Simulation summary

Compound; Symmetry; System; Functional; Remark; Result
TaTi7Si8; Pmmm; -; LAK; doubtful: it includes the strain energy of another functional's geometry; formation energy -0.38 eV per atom
PbTiBa2O6; P4/mmm, no. 123; P = 4 GPa; DFT (PBEsol); -; volume 13.8 Å³ per atom
TiBiO3; Pm-3m, no. 221; P = 2 GPa; DFT (PBEsol); -; volume 12.0 Å³ per atom
Mo4SSe7; P3m1; -; optB88-vdW; -; formation energy -0.71 eV per atom
Zr2NbO6; I4/mmm, no. 139; -; DFT (PBEsol); -; density of states within about 0.2 eV of the Fermi level 0.512 states/eV per atom
NiMoRu2; P2/m, no. 10; -; WC; -; formation energy 0.21 eV per atom
CoScLiH5; P4/nmm, no. 129; -; PET-OMat-S (machine-learned potential); -; bulk modulus 53 GPa
TiSiN2O; Cc, no. 9; -; DFT-LDA; -; mean distance from the Ti site to its 4 nearest neighbours 1.872 Å